Computed values

At the r2SCAN level, an O atom (bonded to 2 Ga and 1 Zn; 1.61 Å from the defect) at an O vacancy holding two H (charge +2; as one H on metal and a hydroxyl; the missing O was bonded to 1 Ga and 2 Zn; nearest metals Ga at 1.8 Å, Zn at 2.5 Å, Zn at 2.8 Å, In at 3.1 Å and Ga at 3.7 Å) in low-density amorphous InGaZnO<sub>4</sub> (4.75 g/cm³) (remark: such values missed their lab check; a learned potential made the glass) shows a nuclear quadrupole coupling constant C_Q of ¹⁷O of 3.91 MHz and an asymmetry parameter of the nuclear quadrupole interaction of 0.31.